With PBE+D3, we obtain for a sheet of MgSn3O4 in Cm (1 layer) (remark: doubtful) an ionization energy of 3.34 eV. With DFT-PBEsol, we obtain for a Fe₂SeTe(100) slab in Pmmn, no. 59 (7.8 Å thick film) a DOS within ~0.2 eV of EF of 1.113 states/eV per atom, a spin polarization near the Fermi level of -32.88 % and a highest spin moment of any atom of 1.272 Bohr magnetons.